* Ge at the Σ5 (310)[001] symmetric tilt grain boundary in fcc Ir, substituting on the most compressed Ir site, one solute atom per 0.94 nm²: r2SCAN (remark: this method missed its lab check) segregation energy from a substitutional site in bulk Ir (negative if bound) -0.11 eV